[r²SCAN] La23MoO48 (space group Pm, monoclinic): max. atomic moment = 1.66 Bohr magnetons, volume magnetization μ0M = 0.03 T
[r²SCAN] W2ReFeB3 (space group Cmcm) (remark: the magnetic order is undecided): max. atomic moment = 1.42 Bohr magnetons, volume magnetization μ0M = 0.21 T, magnitude of the spin polarisation of the Fermi-level density of states = 11 %, E(lowest non-FM order) − E(FM) = 4 meV per magnetic atom
[r²SCAN+U] CuMn2AlO6 (space group C2/c): max. atomic moment = 3.28 Bohr magnetons, volume magnetization μ0M = 0.00 T, E(lowest non-FM order) − E(FM) = -1 meV per magnetic atom
[r²SCAN+rVV10] As32Cd7GaMg8MoSn15 (space group P1, triclinic) (remark: the magnetic order is undecided): max. atomic moment = 0.63 Bohr magnetons, volume magnetization μ0M = 0.01 T, E(lowest non-FM order) − E(FM) = 0.0 meV per magnetic atom
[r²SCAN] KBa6GdZr2Ti6O24 (space group Cm) (remark: the magnetic order is undecided): max. atomic moment = 6.90 Bohr magnetons
[r²SCAN] Mn8Pt7Si (space group I4/mmm, tetragonal): max. atomic moment = 3.92 Bohr magnetons, volume magnetization μ0M = 0.00 T, magnitude of the spin polarisation of the Fermi-level density of states = 0.00 %, E(lowest non-FM order) − E(FM) = -167 meV per magnetic atom
[r²SCAN] BGa7Ni21 (space group R-3, rhombohedral): max. atomic moment = 0.33 Bohr magnetons, volume magnetization μ0M = 0.15 T, magnitude of the spin polarisation of the Fermi-level density of states = 66 %, E(lowest non-FM order) − E(FM) = 15 meV per magnetic atom
[r²SCAN] ScCo2 (space group P63/mmc): max. atomic moment = 1.69 Bohr magnetons, volume magnetization μ0M = 0.69 T, magnitude of the spin polarisation of the Fermi-level density of states = 47 %, E(lowest non-FM order) − E(FM) = 66 meV per magnetic atom